Q: What does DFT-HSE06 give for Ba3SiO (P63cm)?
A: The formation energy from the elements is -1.21 eV per atom.

Q: What does DFT-r2SCAN give for Sc2TaAgC2 (P63/mmc)?
A: The formation energy from the elements is -0.65 eV per atom.